{"compound": "Br6CsTiTl", "space_group": "P3m1, #156", "method": "DFT-PBEsol", "remark": "without LO-TO splitting", "highest Γ-point phonon frequency [cm-1]": 251}
{"compound": "AsMgNa", "space_group": "P4/nmm, #129", "system": "-2.4% biaxial strain in the (001) plane", "method": "PBE+D3(BJ)", "remark": "without LO-TO splitting", "highest Γ-point phonon frequency [cm-1]": 338}